DFT results

Ta2Ni5(010) surface [Ibam, No. 72], 10.9 Å slab by DFT-PBEsol => calculated band gap 0.00 eV
Pt3Ni5 [R3m], (11-20) surface, 5.3 Å film by DFT-PBEsol => calculated band gap 0.00 eV